crystal  symmetry  theory  result
ZrGe2O6  P42/mnm  r2SCAN+rVV10  density 5.89 g/cm³; energy above the lowest-energy combination of other phases 130 meV atom⁻¹; E_coh 5.89 eV/atom
NaCaAlF₆  P321  r²SCAN  density 2.92 g/cm³; energy above the lowest-energy combination of other phases -1 meV atom⁻¹; E_coh 5.16 eV/atom
LaNiB3O7  Cmme  r2SCAN+U+rVV10  maximum local moment m_max 1.68 Bohr magnetons; spontaneous magnetization 0.00 T; FM stabilisation energy against the most favourable competing order -5 meV per magnetic atom
Ba2SnSb3  Pnma  r2SCAN+rVV10  bulk elastic modulus 32 GPa